Q: What does PET-OMat-S (machine-learned potential) give for TaNbAsP [Imm2, no. 44]?
A: The ΔHf is -0.77 eV/atom.